Simulation summary

r²SCAN run on CaY₂SnO₆ (R3̄) finished: in-plane (ab) electron effective mass = 0.50 m0, electron effective mass along [001] = 0.39 m0
r²SCAN run on Rb(H₂SeO₃)(HSeO₃) (P2₁2₁2₁) finished: electron effective mass along a = 6.5 m0, b-axis electron effective mass = 8.7 m0, electron effective mass along [001] = 14 m0
r²SCAN run on monoclinic BaCO₃ finished: effective mass of electrons along the ab-plane normal = 0.91 m0, b-axis electron effective mass = 1.2 m0, electron effective mass along a = 5.4 m0
r2SCAN+rVV10 run on CaIn₂As₂ (R3̄m) finished: in-plane (ab) electron effective mass = 0.092 m0, electron effective mass along [001] = 0.039 m0
r²SCAN run on Rb₂U₃PuO₁₂ (R3̄m) finished: in-plane (ab) electron effective mass = 15 m0
r2SCAN+U run on Ba4Mn3HfO12 (R-3m) finished: in-plane (ab) electron effective mass = 26 m0
r2SCAN+rVV10 run on SbPoBr (P3m1) finished: in-plane (ab) electron effective mass = 0.11 m0, electron effective mass along [001] = 0.17 m0
r2SCAN+rVV10 run on Cs₃LaBi₂O₆ (P3̄m1) finished: in-plane (ab) electron effective mass = 1.4 m0, electron effective mass along [001] = 5.3 m0
r²SCAN run on MgP₄ (P4₁2₁2) finished: in-plane (ab) electron effective mass = 1.3 m0, electron effective mass along [001] = 1.0 m0
r²SCAN run on Cs₃NpF₆ (C2/m) finished: effective electron mass at 9° to the a* axis = 0.46 m0, b-axis electron effective mass = 0.50 m0, electron effective mass at 9° from the c axis = 0.56 m0
r2SCAN+rVV10 run on Li₃TeI (P2₁/m) finished: b-axis electron effective mass = 0.38 m0, electron effective mass at 13° from [101] = 0.44 m0, electron effective mass at 14° from [101̄] = 0.55 m0
r2SCAN+U run on GdAg₂CrO₄ (P3̄m1) finished: in-plane (ab) electron effective mass = 0.85 m0, electron effective mass along [001] = 1.9 m0